Simulation summary

Formula & Space group & System & Method & Remark & Result \\
\hline
zirconium aluminum tin antimonide Zr10AlSnSb4 & C2 & neutral point defect Sb_i, 32-atom cell & r²SCAN+SOC & - & density of states within about 0.4 eV of the Fermi level 0.631 states/eV per atom \\
TaRuFeAl intermetallic & F-43m & (110) surface, 4.2 Å film & PBEsol+SOC & doubtful & work function 4.59 eV \\